Calculated properties

1. hafnium(III) nitride (space group Fm-3m, no. 225), hydrogen at an interstitial site, most stable site, H next to 4 Hf and 4 N, H taken from H2 gas: PBEsol on rescaled r2SCAN geometries (remark: not checked against measurements) solution energy without ZPE correction 1.40 eV, zero-point-corrected dissolution energy (zero-point term from r²SCAN) 1.55 eV
2. Pd2Si (space group P-62m), interstitial O, most stable site, O taken from O2 gas: PBEsol on rescaled r2SCAN geometries (remark: not checked against measurements) solution energy without ZPE correction -0.13 eV, zero-point-corrected dissolution energy (zero-point term from r²SCAN) -0.12 eV
3. interstitial Ba solute atom in hydrogenated amorphous silicon carbonitride SiCN:H (39% H), charge 0, mean over cells' lowest sites: r2SCAN (remark: not checked against measurements; the glass is a bond-switching model) heat of solution relative to bulk Ba -1.22 eV, E_sol (ref. free Ba atom) -3.23 eV
4. interstitial Cu atom in a-SiC:H with 42% H, charge +1, Fermi level at mid-gap, mean over cells' lowest sites: r2SCAN (remark: not checked against measurements; the glass is a bond-switching model) heat of solution relative to bulk Cu 2.35 eV, E_sol (ref. free Cu atom) -1.54 eV
5. Mo atom dissolved interstitially in amorphous AlN, charge +4, Fermi level at mid-gap, mean over cells' lowest sites: HSE06 on r2SCAN geometries (remark: not checked against measurements; a learned potential made the glass) E_sol (ref. free Mo atom) -0.69 eV
6. B- and P-doped silica glass with B:P:Si = 3:2:14 (simulated as Si28B6P4O75), one N2 molecule, at one cell's lowest site, centred 3.06 Å from the nearest atom of the undisturbed glass, closest contact N to O 3.03 Å: PBE0-D3(BJ) on r2SCAN+rVV10 geometries (remark: not checked against measurements; the glass is a bond-switching model) solution energy (relative to the free gas, negative if bound) -0.23 eV
7. Cu atom dissolved interstitially in amorphous TiSi2O6, charge +2, Fermi level at mid-gap, mean over cells' lowest sites: PBEsol on r2SCAN geometries (remark: not checked against measurements; a learned potential made the glass) heat of solution relative to bulk Cu 1.85 eV, E_sol (ref. free Cu atom) -2.23 eV
8. extra Na atom in borophosphosilicate glass with 3 B and 2 P per 14 Si, charge +1, Fermi level at mid-gap, mean over cells' lowest sites: HSE06 on r2SCAN geometries (remark: not checked against measurements; the glass is a bond-switching model) E_sol (ref. free Na atom) -3.58 eV
9. non-crystalline sp² BN, one HF molecule, at one cell's lowest site, centred 2.72 Å from the nearest atom of the undisturbed glass, closest contact H to N 1.74 Å: r2SCAN on r2SCAN+rVV10 geometries (remark: not checked against measurements; the glass is a bond-switching model; for the intact gas, which may also react with the glass) solution energy (relative to the free gas, negative if bound) -0.61 eV
10. amorphous SiO2 network, one H2 molecule, at one cell's lowest site, centred 3.03 Å from the nearest atom of the undisturbed glass, closest contact H to O 2.74 Å: r2SCAN on r2SCAN+rVV10 geometries (remark: not checked against measurements; a learned potential made the glass) solution energy (relative to the free gas, negative if bound) -0.04 eV
11. Mo atom dissolved interstitially in amorphous Ta2O5, charge +3, Fermi level at mid-gap, mean over cells' lowest sites: HSE06 on r2SCAN geometries (remark: not checked against measurements; a learned potential made the glass) E_sol (ref. free Mo atom) -6.83 eV
12. divanadium nitride (space group P-31m, no. 162), bound H–vacancy pair, with the vacancy on the V site,, H next to 5 V and 2 N, including the vacancy's formation, H taken from H2 gas, removed V referred to the pure element: RPBE on rescaled r2SCAN geometries (remark: not checked against measurements) solution energy without ZPE correction 2.39 eV, zero-point-corrected dissolution energy (zero-point term from r²SCAN) 2.44 eV
13. interstitial Ru solute atom in hydrogenated amorphous silicon carbonitride SiCN:H (39% H), charge +3, Fermi level at mid-gap, mean over cells' lowest sites: DD-PBE0 on r2SCAN geometries (remark: not checked against measurements; the glass is a bond-switching model; charge or spin leaves the guest in some cells; an electronic state is unsure; the glass settled further in some cells) E_sol (ref. free Ru atom) 1.94 eV
14. scandium trialuminide (space group Pm-3m, no. 221), lanthanum substitutional on scandium: RPBE on r2SCAN geometries (remark: not checked against measurements) solution energy of La relative to bulk La and bulk Sc 1.07 eV
15. cobalt metal (space group Fm-3m, no. 225), B–vacancy complex, ferromagnetic, B next to 12 Co, including the vacancy's formation, B taken from α-rhombohedral B: RPBE (remark: not checked against measurements) solution energy without ZPE correction 1.05 eV
16. Cu atom dissolved interstitially in amorphous WN, relaxed from the largest voids, mean over sites: r2SCAN (remark: not checked against measurements; a learned potential made the glass) heat of solution relative to bulk Cu 0.90 eV